When TiMoAuAl5 (Pmm2) is calculated with HSE06 hybrid DFT, the density of states within about 0.2 eV of the Fermi level is 0.333 states/eV per atom, the shear modulus (Hill average) is 81.07 GPa, the Young's modulus (Hill average) is 203.5 GPa, the Poisson's ratio (Hill average) is 0.255, the longitudinal speed of sound in a polycrystal is 6.201 km/s and the transverse speed of sound in a polycrystal is 3.556 km/s.
When Ag2Zn3Al3 (R32) is calculated with r2SCAN meta-GGA (remark: doubtful), the density of states within about 0.2 eV of the Fermi level is 0.173 states/eV per atom.
We ran BLYP on Bi₂GaTi₃Zr₃ (#189) (+2.4% equibiaxial strain in (0001)) and found that its density of states within about 0.2 eV of the Fermi level is 0.459 states/eV per atom.
We ran GGA-PBEsol on β-diniobium carbide (#162) (pressurized to 6 GPa) and found that its density of states within about 0.2 eV of the Fermi level is 0.432 states/eV per atom.
When NiPtFe₃Cu (#25) (pressurized to 2.5 GPa) is calculated with GAM, the density of states within about 0.2 eV of the Fermi level is 0.636 states/eV per atom, the spin polarisation near the Fermi level is -55.03 % and the largest spin moment on one atom is 2.910 μB.
We ran DFT-LDA on AlCu₂AuMg₄ (#12) (+2.25% shear deformation between [100] and [010]) and found that its density of states within about 0.2 eV of the Fermi level is 0.285 states/eV per atom.
When Al₂La₄O (#139) is calculated with HISS, the density of states within about 0.2 eV of the Fermi level is 0.457 states/eV per atom.
We ran vdW-DF2 on 1T-TiTe2 (P-3m1) (+1% uniaxial strain along [11-20]) and found that its density of states within about 0.2 eV of the Fermi level is 0.573 states/eV per atom, its mean Fermi velocity is 2.413 10⁵ m/s, its energy relative to the unstrained cell is 0.475 meV/atom and its uniaxial stress, positive in tension is 0.521 GPa.
We ran GGA-PBEsol on Pd₄NiIr (#38) (+1.5% equibiaxial strain in (001)) and found that its density of states within about 0.2 eV of the Fermi level is 1.869 states/eV per atom, its spin polarisation near the Fermi level is -31.62 %, its largest spin moment on one atom is 0.879 μB, its energy relative to the unstrained cell is 6.512 meV/atom and its mean in-plane stress, positive in tension is 5.029 GPa.
We ran r2SCAN meta-GGA on Zn₂RuTi₃ (#123) (+3% uniaxial deformation along [001]) and found that its density of states within about 0.2 eV of the Fermi level is 0.446 states/eV per atom, its energy relative to the unstrained cell is 3.878 meV/atom and its uniaxial stress, positive in tension is 2.790 GPa.
We ran r2SCAN meta-GGA on Ru₆Sc₂C (#225) and found that its density of states within about 0.2 eV of the Fermi level is 1.287 states/eV per atom.
When CuV (#221) (constrained to the VRu lattice) is calculated with r2SCAN meta-GGA, the density of states within about 0.2 eV of the Fermi level is 0.841 states/eV per atom, the mean Fermi velocity is 2.027 10⁵ m/s, the shear modulus (Hill average) is 33.60 GPa, the Young's modulus (Hill average) is 93.61 GPa, the elastic constant C11 is 156.1 GPa and the elastic constant C12 is 140.2 GPa.
When Ru₃V₂Y (#123) is calculated with r2SCAN+rVV10, the density of states within about 0.2 eV of the Fermi level is 0.790 states/eV per atom.
When AlCu₈ (#12) is calculated with r2SCAN meta-GGA (remark: doubtful), the density of states within about 0.2 eV of the Fermi level is 0.284 states/eV per atom.
When Ir2Se3 (R-3m) is calculated with DFT-LDA, the density of states within about 0.2 eV of the Fermi level is 0.754 states/eV per atom.
We ran LDA (VWN) on TaWCo3Ni3 (Amm2) and found that its density of states within about 0.2 eV of the Fermi level is 0.521 states/eV per atom.